DFT results

BEEF-vdW gives Zr$_{3}$NbPd$_{2}$ [#123] (remark: doubtful: it includes the strain energy of another functional's geometry) an E$_{f}$ of -0.38 eV per atom. PET-OMAD-S (machine-learned potential) gives Zr4AgAu3Zn8 [Imm2] an E$_{f}$ of -0.38 eV per atom. LDA predicts that Rb$_{4}$I$_{7}$Cl [#38] has an E$_{f}$ of -1.40 eV per atom. HSE06+D3(BJ) gives Pd$_{5}$SnTe$_{2}$ [#139] (remark: doubtful: it includes the strain energy of another functional's geometry) an E$_{f}$ of -0.59 eV per atom.